W4Cr9 (space group R-3m), -0.8% biaxial strain in the (0001) plane
functional: r²SCAN+rVV10
electronic density of states near the Fermi level (within about 0.4 eV): 1.012 states/eV per atom
E(ε) − E(0): 2.849 meV/atom
average in-plane stress (tensile positive): -4.451 GPa

Fe14CoCd (space group No. 65), +2.4% biaxial strain in the (001) plane, other dimensions held
functional: r2SCAN
electronic density of states near the Fermi level (within about 0.4 eV): 0.666 states/eV per atom
degree of spin polarisation around EF: -60.20 %
largest local magnetic moment (spin contribution): 2.846 Bohr magnetons
average in-plane stress (tensile positive): 8.356 GPa

KClF6 (space group No. 166), +0.8% biaxial strain in the (11-20) plane
functional: HSE06
calculated band gap Eg: 4.46 eV

Mn2Fe3Ni2 (space group I4mm), -2% biaxial strain in the (110) plane
functional: MACE-MPA-0 (machine-learned potential)
E(ε) − E(0): 6.204 meV/atom
average in-plane stress (tensile positive): -4.641 GPa

PbSr4O5 (space group No. 12)
functional: PET-MAD-S 1.6 (machine-learned potential)
average volume per atom: 17.3 Å³ per atom

C7H3IN4 (space group No. 4), at 3 GPa
functional: HSE06+D3(BJ)
calculated smallest valence-to-conduction band gap at the same k-point: 3.342 eV
hole eff. mass (directional harmonic avg.): 1.312 mₑ

TaVTi2Se8 (space group P-1)
functional: PET-OMat-S (machine-learned potential)
remark: doubtful: it includes the strain energy of another functional's geometry
formation energy from the elements: -0.92 eV per atom

Y3In2N5 (space group Immm)
functional: LDA
remark: doubtful
hole eff. mass (directional harmonic avg.): 0.420 mₑ

AgHF2 (silver bifluoride) (space group No. 194)
functional: HSE06
CBM effective mass: 0.59 mₑ

V6GeSi (space group Pm-3), at 6 GPa
functional: PBEsol+DMFT
maximum dynamically screened moment of a d shell in the paramagnetic state: 0.278 Bohr magnetons
largest unscreened (instantaneous) d-shell local moment: 1.868 Bohr magnetons
QP mass enhancement: 1.301

Cu2GaAlS4 (space group No. 82)
functional: LDA (VWN)
calculated smallest valence-to-conduction band gap at the same k-point: 1.134 eV

Ti2Ag3 (space group I4/mmm), at 15 GPa
functional: PET-OMat-S (machine-learned potential)
average volume per atom: 15.7 Å³ per atom

AgSc4AlSe8 (space group No. 111), -2.4% uniaxial strain along [100]
functional: LDA
hole eff. mass (directional harmonic avg.): 1.118 mₑ

W3Ir2Ni (space group No. 123)
functional: HSE06
calculated band gap Eg: 0.00 eV

TiSn2S4Se2 (space group No. 12)
functional: r²SCAN+rVV10
formation energy from the elements: -0.80 eV per atom

AgC4N3 (silver tricyanomethanide) (space group No. 46), -0.8% biaxial strain in the (010) plane
functional: rev-vdW-DF2
hole eff. mass (directional harmonic avg.): 2.323 mₑ
E(ε) − E(0): 0.394 meV/atom
average in-plane stress (tensile positive): -0.493 GPa

VZnCd2Pb3 (space group No. 12)
functional: HSE06
remark: not the ground state; doubtful: it includes the strain energy of another functional's geometry
formation energy from the elements: 0.21 eV per atom

PF3 (phosphorus trifluoride) (space group No. 40)
functional: evGW0@PBEsol
energy at which optical absorption first reaches 10 per micrometre: 10.74 eV
optical constant k at λ = 589 nm: 0.000

Au2SnBi (space group P3m1)
functional: SevenNet-l3i5 (machine-learned potential)
formation energy from the elements: -0.12 eV per atom

RbMnVF6 (space group No. 149)
functional: r2SCAN
largest local magnetic moment (spin contribution): 4.583 Bohr magnetons

InBAl2N4 (space group No. 156)
functional: HSE06
calculated band gap Eg: 2.27 eV

MgIr2Si2 (space group No. 59)
functional: PBEsol
formation energy from the elements: -0.56 eV per atom

Li7Ag2 (space group No. 162)
functional: r2SCAN
electronic density of states near the Fermi level (within about 0.2 eV): 0.333 states/eV per atom

C14H8N2Se3 (space group No. 29), at 8 GPa
functional: LDA
CBM effective mass: 1.83 mₑ